Relaxed structures from a DFT study of SiH4 adsorbed on Si-terminated Mo3Si(110) precovered with 3.0 CO per nm²

They can include metastable forms and reference structures, such as a clean host or a free molecule. Learned potentials proposed many of the starting structures, and made any amorphous part.

A slab (C4H4Mo48O4Si25), relaxed in rev-vdW-DF2 with the first 32 atoms held:
85
Lattice="11.9807 0 0 -3.9936 11.2955 0 0 0 25" pbc="T T F"
Si 5.99 0 6
Si 9.984 1.412 6
Si 1.997 2.824 6
Si 5.99 4.236 6
Si -1.997 5.648 6
Si 1.997 7.06 6
Si 5.99 8.472 6
Si -1.997 9.884 6
Mo 0.499 0.706 6.865
Mo 3.494 0.706 6.865
Mo -0.499 3.53 6.865
Mo 8.486 3.53 6.865
Mo 4.493 6.354 6.865
Mo 7.488 6.354 6.865
Mo 0.499 9.178 6.865
Mo 3.494 9.178 6.865
Mo 7.987 0.706 7.729
Mo 5.99 2.118 7.729
Mo 3.994 3.53 7.729
Mo 1.997 4.942 7.729
Mo 0 6.354 7.729
Mo -1.997 7.766 7.729
Mo 7.987 9.178 7.729
Mo 5.99 10.589 7.729
Mo 1.498 2.118 8.594
Mo 10.483 2.118 8.594
Mo 6.489 4.942 8.594
Mo 9.485 4.942 8.594
Mo 2.496 7.766 8.594
Mo 5.491 7.766 8.594
Mo -1.498 10.589 8.594
Mo 1.498 10.589 8.594
Si 3.993 1.415 9.436
Si 7.99 2.827 9.428
Si 0.003 4.231 9.427
Si 3.99 5.653 9.43
Si 7.986 7.06 9.428
Si 0.003 8.472 9.437
Si 3.986 9.885 9.43
Si -3.99 11.285 9.424
Mo 9.457 0.6 10.308
Mo 6.542 0.79 10.321
Mo 5.399 3.471 10.317
Mo 2.544 3.615 10.326
Mo 1.451 6.277 10.32
Mo -1.4 6.408 10.312
Mo -2.547 9.097 10.322
Mo 6.513 9.272 10.314
Mo 2.004 0.702 11.149
Mo -0.013 2.093 11.129
Mo 9.986 3.516 11.142
Mo 8.002 4.953 11.125
Mo 5.979 6.361 11.149
Mo 3.987 7.769 11.158
Mo 1.996 9.181 11.158
Mo 0.007 10.598 11.158
Mo 7.577 2.236 12.037
Mo 8.402 7.645 12.032
Mo 0.401 4.789 12.239
Mo 3.596 5.047 12.236
Mo 4.408 2.052 12.283
Mo -0.413 7.893 12.278
Mo 4.381 10.47 12.258
Mo 7.591 10.704 12.262
Si 1.984 2.845 12.64
Si 6.022 4.177 12.639
Si 6.011 0.083 12.685
Si 9.919 1.333 12.671
Si -1.957 5.732 12.662
Si 1.95 6.976 12.674
Si 6.054 8.542 12.674
Si -2.023 9.835 12.674
H 4.545 1.967 14.096
H 3.466 5.128 14.056
C 0.405 4.796 14.26
C -0.531 7.876 14.3
C 4.354 10.546 14.284
C 7.605 10.628 14.287
Si 4.007 3.555 14.414
H 2.839 3.266 15.31
H 5.157 3.878 15.322
O 0.394 4.786 15.416
O 4.334 10.56 15.439
O 7.618 10.614 15.443
O -0.57 7.881 15.455

A slab (C4H4Mo48O4Si25), relaxed in rev-vdW-DF2 with the first 32 atoms held:
85
Lattice="11.9807 0 0 -3.9936 11.2955 0 0 0 25" pbc="T T F"
Si 5.99 0 6
Si 9.984 1.412 6
Si 1.997 2.824 6
Si 5.99 4.236 6
Si -1.997 5.648 6
Si 1.997 7.06 6
Si 5.99 8.472 6
Si -1.997 9.884 6
Mo 0.499 0.706 6.865
Mo 3.494 0.706 6.865
Mo -0.499 3.53 6.865
Mo 8.486 3.53 6.865
Mo 4.493 6.354 6.865
Mo 7.488 6.354 6.865
Mo 0.499 9.178 6.865
Mo 3.494 9.178 6.865
Mo 7.987 0.706 7.729
Mo 5.99 2.118 7.729
Mo 3.994 3.53 7.729
Mo 1.997 4.942 7.729
Mo 0 6.354 7.729
Mo -1.997 7.766 7.729
Mo 7.987 9.178 7.729
Mo 5.99 10.589 7.729
Mo 1.498 2.118 8.594
Mo 10.483 2.118 8.594
Mo 6.489 4.942 8.594
Mo 9.485 4.942 8.594
Mo 2.496 7.766 8.594
Mo 5.491 7.766 8.594
Mo -1.498 10.589 8.594
Mo 1.498 10.589 8.594
Si 11.975 0.002 9.428
Si 4 1.405 9.43
Si 7.991 2.822 9.436
Si -0.002 4.232 9.426
Si 4.002 5.641 9.427
Si 7.981 7.074 9.424
Si 0.003 8.48 9.431
Si 3.987 9.88 9.441
Mo 9.427 0.633 10.318
Mo 6.543 0.776 10.322
Mo 5.45 3.439 10.327
Mo 2.594 3.59 10.313
Mo 1.469 6.241 10.314
Mo -1.466 6.468 10.311
Mo -2.591 9.13 10.313
Mo 6.525 9.256 10.322
Mo 2.006 0.712 11.145
Mo -0.005 2.122 11.13
Mo 9.991 3.551 11.147
Mo 8.008 4.966 11.125
Mo 5.984 6.354 11.153
Mo 3.979 7.741 11.155
Mo 1.987 9.155 11.156
Mo -0.005 10.584 11.162
Mo 0.432 4.864 12.081
Mo -0.426 7.848 12.073
Mo 4.391 2.012 12.24
Mo 7.587 10.745 12.233
Mo 7.587 2.257 12.26
Mo 3.602 5.014 12.261
Mo 8.386 7.638 12.261
Mo 4.385 10.445 12.251
Si 1.973 2.89 12.639
Si 6.019 4.208 12.641
Si 6.028 0.079 12.667
Si 9.937 1.356 12.657
Si -1.942 5.712 12.684
Si 1.951 6.971 12.695
Si 6.031 8.538 12.666
Si -2.039 9.795 12.667
H 4.508 1.943 14.062
H 3.462 5.115 14.074
C 7.54 2.221 14.278
C 8.501 7.628 14.283
C 4.398 10.423 14.274
C 7.616 10.749 14.258
Si 3.986 3.526 14.405
H 2.831 3.223 15.314
H 5.154 3.812 15.302
O 7.524 2.211 15.434
O 8.54 7.61 15.438
O 4.391 10.395 15.429
O 7.643 10.769 15.413

A slab (C4H4Mo48O4Si25), relaxed in rev-vdW-DF2 with the first 32 atoms held:
85
Lattice="11.9807 0 0 -3.9936 11.2955 0 0 0 25" pbc="T T F"
Si 5.99 0 6
Si 9.984 1.412 6
Si 1.997 2.824 6
Si 5.99 4.236 6
Si -1.997 5.648 6
Si 1.997 7.06 6
Si 5.99 8.472 6
Si -1.997 9.884 6
Mo 0.499 0.706 6.865
Mo 3.494 0.706 6.865
Mo -0.499 3.53 6.865
Mo 8.486 3.53 6.865
Mo 4.493 6.354 6.865
Mo 7.488 6.354 6.865
Mo 0.499 9.178 6.865
Mo 3.494 9.178 6.865
Mo 7.987 0.706 7.729
Mo 5.99 2.118 7.729
Mo 3.994 3.53 7.729
Mo 1.997 4.942 7.729
Mo 0 6.354 7.729
Mo -1.997 7.766 7.729
Mo 7.987 9.178 7.729
Mo 5.99 10.589 7.729
Mo 1.498 2.118 8.594
Mo 10.483 2.118 8.594
Mo 6.489 4.942 8.594
Mo 9.485 4.942 8.594
Mo 2.496 7.766 8.594
Mo 5.491 7.766 8.594
Mo -1.498 10.589 8.594
Mo 1.498 10.589 8.594
Si 11.978 0.003 9.419
Si 3.995 1.414 9.436
Si 7.983 2.83 9.426
Si 0.004 4.237 9.434
Si 4.003 5.645 9.43
Si 7.99 7.068 9.429
Si 0.012 8.475 9.422
Si 3.99 9.885 9.437
Mo 9.385 0.652 10.31
Mo 6.532 0.786 10.321
Mo 5.439 3.45 10.329
Mo 2.558 3.603 10.325
Mo 1.483 6.244 10.312
Mo -1.431 6.431 10.32
Mo -2.555 9.092 10.309
Mo 6.536 9.258 10.322
Mo 2.001 0.7 11.143
Mo -0.023 2.108 11.132
Mo 9.985 3.537 11.143
Mo 8.01 4.967 11.132
Mo 5.996 6.365 11.153
Mo 3.995 7.761 11.153
Mo 2.002 9.17 11.155
Mo 0.001 10.591 11.151
Mo -0.404 7.879 12.031
Mo 7.567 10.709 12.03
Mo 4.386 2.019 12.246
Mo 7.582 2.264 12.249
Mo 3.606 5.029 12.249
Mo 0.404 4.822 12.275
Mo 8.414 7.66 12.296
Mo 4.405 10.456 12.269
Si 1.971 2.86 12.636
Si 6.019 4.218 12.639
Si 6.035 0.086 12.669
Si 9.939 1.326 12.666
Si -1.964 5.704 12.681
Si 1.948 6.97 12.671
Si 6.033 8.518 12.68
Si -2.046 9.81 12.665
H 4.523 1.952 14.061
H 3.468 5.131 14.063
C 7.554 2.228 14.269
C 0.432 4.963 14.292
C 8.516 7.79 14.318
C 4.545 10.451 14.291
Si 3.99 3.538 14.396
H 2.828 3.247 15.299
H 5.15 3.822 15.304
O 7.545 2.218 15.425
O 0.45 5.017 15.447
O 4.597 10.437 15.446
O 8.555 7.839 15.471

A slab (C4H4Mo48O4Si25), relaxed in rev-vdW-DF2 with the first 32 atoms held:
85
Lattice="11.9807 0 0 -3.9936 11.2955 0 0 0 25" pbc="T T F"
Si 5.99 0 6
Si 9.984 1.412 6
Si 1.997 2.824 6
Si 5.99 4.236 6
Si -1.997 5.648 6
Si 1.997 7.06 6
Si 5.99 8.472 6
Si -1.997 9.884 6
Mo 0.499 0.706 6.865
Mo 3.494 0.706 6.865
Mo -0.499 3.53 6.865
Mo 8.486 3.53 6.865
Mo 4.493 6.354 6.865
Mo 7.488 6.354 6.865
Mo 0.499 9.178 6.865
Mo 3.494 9.178 6.865
Mo 7.987 0.706 7.729
Mo 5.99 2.118 7.729
Mo 3.994 3.53 7.729
Mo 1.997 4.942 7.729
Mo 0 6.354 7.729
Mo -1.997 7.766 7.729
Mo 7.987 9.178 7.729
Mo 5.99 10.589 7.729
Mo 1.498 2.118 8.594
Mo 10.483 2.118 8.594
Mo 6.489 4.942 8.594
Mo 9.485 4.942 8.594
Mo 2.496 7.766 8.594
Mo 5.491 7.766 8.594
Mo -1.498 10.589 8.594
Mo 1.498 10.589 8.594
Si 3.988 1.419 9.429
Si 7.995 2.827 9.424
Si -0.003 4.24 9.44
Si 3.992 5.659 9.425
Si 7.991 7.053 9.431
Si 0.001 8.48 9.434
Si 3.994 9.876 9.431
Si -3.986 11.291 9.43
Mo 9.458 0.595 10.316
Mo 6.526 0.808 10.315
Mo 5.423 3.439 10.312
Mo 2.541 3.616 10.322
Mo 1.404 6.305 10.314
Mo -1.453 6.43 10.319
Mo -2.537 9.1 10.323
Mo 6.588 9.23 10.312
Mo 2.005 0.715 11.141
Mo 0.002 2.115 11.148
Mo 7.978 4.921 11.146
Mo 5.988 6.342 11.141
Mo 0.01 10.618 11.137
Mo 9.984 3.514 11.157
Mo 3.995 7.776 11.151
Mo 2.004 9.204 11.151
Mo 3.574 5.065 12.031
Mo 7.554 2.195 12.072
Mo 4.431 10.506 12.076
Mo 8.387 7.611 12.23
Mo -0.401 7.92 12.238
Mo 4.41 2.024 12.28
Mo 0.419 4.815 12.276
Mo 7.592 10.72 12.264
Si 6.042 0.072 12.69
Si 9.934 1.354 12.684
Si 2.036 2.876 12.68
Si 5.934 4.159 12.673
Si -1.942 5.706 12.661
Si 1.958 6.985 12.661
Si 6.035 8.561 12.66
Si -2.03 9.837 12.666
H 4.715 2.416 14.024
C 0.558 4.827 14.296
C 8.373 7.608 14.255
C -0.381 7.95 14.261
C 7.504 10.735 14.286
H 3.07 0.153 14.645
Si 3.913 1.345 14.966
O 8.354 7.592 15.41
O -0.354 7.984 15.416
O 7.482 10.76 15.442
O 0.61 4.823 15.451
H 5.089 0.907 15.776
H 3.107 2.319 15.758

A slab (C4H4Mo48O4Si25), relaxed in rev-vdW-DF2 with the first 32 atoms held:
85
Lattice="11.9807 0 0 -3.9936 11.2955 0 0 0 27.5" pbc="T T F"
Si 5.99 0 6
Si 9.984 1.412 6
Si 1.997 2.824 6
Si 5.99 4.236 6
Si -1.997 5.648 6
Si 1.997 7.06 6
Si 5.99 8.472 6
Si -1.997 9.884 6
Mo 0.499 0.706 6.865
Mo 3.494 0.706 6.865
Mo -0.499 3.53 6.865
Mo 8.486 3.53 6.865
Mo 4.493 6.354 6.865
Mo 7.488 6.354 6.865
Mo 0.499 9.178 6.865
Mo 3.494 9.178 6.865
Mo 7.987 0.706 7.729
Mo 5.99 2.118 7.729
Mo 3.994 3.53 7.729
Mo 1.997 4.942 7.729
Mo 0 6.354 7.729
Mo -1.997 7.766 7.729
Mo 7.987 9.178 7.729
Mo 5.99 10.589 7.729
Mo 1.498 2.118 8.594
Mo 10.483 2.118 8.594
Mo 6.489 4.942 8.594
Mo 9.485 4.942 8.594
Mo 2.496 7.766 8.594
Mo 5.491 7.766 8.594
Mo -1.498 10.589 8.594
Mo 1.498 10.589 8.594
Si 0.004 0.003 9.43
Si 3.982 1.411 9.431
Si 7.992 2.83 9.437
Si -0.008 4.238 9.437
Si 3.995 5.652 9.43
Si 7.992 7.053 9.437
Si 0.004 8.477 9.439
Si 3.997 9.872 9.431
Mo 9.454 0.602 10.318
Mo 6.554 0.797 10.311
Mo 5.403 3.465 10.318
Mo 2.518 3.633 10.312
Mo 1.472 6.26 10.314
Mo -1.443 6.43 10.324
Mo -2.576 9.122 10.314
Mo 6.58 9.233 10.311
Mo 2.007 9.188 11.147
Mo 0.007 10.602 11.147
Mo 1.998 0.719 11.156
Mo -0.002 2.121 11.151
Mo 9.974 3.512 11.158
Mo 7.974 4.926 11.157
Mo 5.994 6.352 11.15
Mo 4.006 7.771 11.156
Mo -0.416 7.883 12.038
Mo 4.429 2.03 12.071
Mo 7.522 2.164 12.131
Mo 4.433 10.499 12.07
Mo 3.595 5.082 12.245
Mo 7.588 10.73 12.245
Mo 0.4 4.824 12.266
Mo 8.411 7.631 12.264
Si 6.036 0.064 12.684
Si 9.923 1.356 12.687
Si 2.061 2.904 12.673
Si 5.96 4.159 12.686
Si -1.968 5.687 12.675
Si 1.929 7.001 12.67
Si 6.046 8.559 12.67
Si -2.028 9.8 12.67
C 0.4 4.898 14.291
C 3.656 5.044 14.271
C 8.485 7.648 14.289
C 7.54 10.77 14.271
O 0.393 4.914 15.446
O 3.697 5.052 15.426
O 8.501 7.64 15.445
O 7.538 10.807 15.426
H 2.236 2.578 16.881
H 3.501 0.679 17.714
Si 2.849 1.965 18.095
H 3.871 2.892 18.654
H 1.792 1.705 19.11

A slab (C4H4Mo48O4Si25), relaxed in rev-vdW-DF2 with the first 32 atoms held:
85
Lattice="11.9807 0 0 -3.9936 11.2955 0 0 0 27.5" pbc="T T F"
Si 5.99 0 6
Si 9.984 1.412 6
Si 1.997 2.824 6
Si 5.99 4.236 6
Si -1.997 5.648 6
Si 1.997 7.06 6
Si 5.99 8.472 6
Si -1.997 9.884 6
Mo 0.499 0.706 6.865
Mo 3.494 0.706 6.865
Mo -0.499 3.53 6.865
Mo 8.486 3.53 6.865
Mo 4.493 6.354 6.865
Mo 7.488 6.354 6.865
Mo 0.499 9.178 6.865
Mo 3.494 9.178 6.865
Mo 7.987 0.706 7.729
Mo 5.99 2.118 7.729
Mo 3.994 3.53 7.729
Mo 1.997 4.942 7.729
Mo 0 6.354 7.729
Mo -1.997 7.766 7.729
Mo 7.987 9.178 7.729
Mo 5.99 10.589 7.729
Mo 1.498 2.118 8.594
Mo 10.483 2.118 8.594
Mo 6.489 4.942 8.594
Mo 9.485 4.942 8.594
Mo 2.496 7.766 8.594
Mo 5.491 7.766 8.594
Mo -1.498 10.589 8.594
Mo 1.498 10.589 8.594
Si 0.006 0.007 9.431
Si 3.99 1.404 9.434
Si 8 2.825 9.43
Si -0.007 4.241 9.434
Si 3.996 5.657 9.42
Si 7.986 7.062 9.445
Si 0 8.485 9.432
Si 4 9.878 9.437
Mo 9.467 0.6 10.313
Mo 6.581 0.767 10.317
Mo 5.428 3.435 10.314
Mo 2.53 3.63 10.317
Mo 1.43 6.271 10.306
Mo -1.456 6.437 10.323
Mo -2.585 9.13 10.314
Mo 6.542 9.245 10.321
Mo 0.01 2.138 11.149
Mo 2.002 9.178 11.145
Mo 2.011 0.733 11.155
Mo 9.984 3.526 11.159
Mo 7.975 4.931 11.15
Mo 5.984 6.336 11.154
Mo 3.987 7.754 11.153
Mo 0.008 10.608 11.156
Mo -0.422 7.885 12.036
Mo 4.456 2.065 12.121
Mo 7.547 2.2 12.082
Mo 3.554 5.028 12.065
Mo 7.592 10.74 12.228
Mo 0.402 4.83 12.281
Mo 8.407 7.639 12.277
Mo 4.401 10.447 12.255
Si 6.028 0.077 12.684
Si 9.917 1.347 12.666
Si 2.052 2.891 12.692
Si 5.948 4.17 12.688
Si -1.968 5.695 12.678
Si 1.935 6.985 12.664
Si 6.044 8.53 12.666
Si -2.029 9.809 12.663
C 0.476 4.913 14.307
C 8.518 7.664 14.299
C 4.369 10.53 14.279
C 7.608 10.791 14.253
O 4.351 10.551 15.435
O 7.628 10.835 15.407
O 0.503 4.938 15.461
O 8.556 7.666 15.454
H 8.005 2.373 16.594
H 9.997 1.505 17.683
Si 8.566 1.868 17.883
H 7.796 0.672 18.319
H 8.457 2.938 18.913

A slab (C4Mo48O4Si24), relaxed in rev-vdW-DF2 with the first 32 atoms held:
80
Lattice="11.9807 0 0 -3.9936 11.2955 0 0 0 25" pbc="T T F"
Si 5.99 0 6
Si 9.984 1.412 6
Si 1.997 2.824 6
Si 5.99 4.236 6
Si -1.997 5.648 6
Si 1.997 7.06 6
Si 5.99 8.472 6
Si -1.997 9.884 6
Mo 0.499 0.706 6.865
Mo 3.494 0.706 6.865
Mo -0.499 3.53 6.865
Mo 8.486 3.53 6.865
Mo 4.493 6.354 6.865
Mo 7.488 6.354 6.865
Mo 0.499 9.178 6.865
Mo 3.494 9.178 6.865
Mo 7.987 0.706 7.729
Mo 5.99 2.118 7.729
Mo 3.994 3.53 7.729
Mo 1.997 4.942 7.729
Mo 0 6.354 7.729
Mo -1.997 7.766 7.729
Mo 7.987 9.178 7.729
Mo 5.99 10.589 7.729
Mo 1.498 2.118 8.594
Mo 10.483 2.118 8.594
Mo 6.489 4.942 8.594
Mo 9.485 4.942 8.594
Mo 2.496 7.766 8.594
Mo 5.491 7.766 8.594
Mo -1.498 10.589 8.594
Mo 1.498 10.589 8.594
Si 0.002 0.011 9.432
Si 3.993 1.407 9.435
Si 7.99 2.826 9.427
Si -0.007 4.24 9.435
Si 4.003 5.652 9.43
Si 7.986 7.061 9.441
Si 0.005 8.481 9.422
Si 3.998 9.879 9.435
Mo 9.403 0.649 10.313
Mo 6.578 0.761 10.312
Mo 5.461 3.424 10.319
Mo 2.531 3.63 10.316
Mo 1.435 6.267 10.305
Mo -1.449 6.432 10.325
Mo -2.557 9.095 10.309
Mo 6.54 9.256 10.323
Mo 2.002 0.719 11.147
Mo 3.99 7.753 11.15
Mo 2.002 9.172 11.148
Mo 0.005 10.597 11.148
Mo -0.002 2.133 11.153
Mo 9.983 3.535 11.155
Mo 7.988 4.943 11.153
Mo 5.994 6.344 11.158
Mo -0.42 7.88 12.03
Mo 7.565 10.706 12.038
Mo 4.426 2.031 12.074
Mo 3.558 5.014 12.08
Mo 7.581 2.25 12.254
Mo 0.403 4.832 12.28
Mo 8.413 7.66 12.3
Mo 4.412 10.447 12.255
Si 6.039 0.087 12.667
Si 9.947 1.327 12.672
Si 2.049 2.889 12.687
Si 5.937 4.181 12.686
Si -1.97 5.702 12.686
Si 1.942 6.977 12.663
Si 6.035 8.512 12.677
Si -2.049 9.817 12.659
C 7.518 2.264 14.279
C 0.47 4.917 14.305
C 8.511 7.78 14.321
C 4.488 10.443 14.281
O 7.505 2.284 15.435
O 4.508 10.428 15.436
O 0.493 4.942 15.46
O 8.55 7.826 15.475
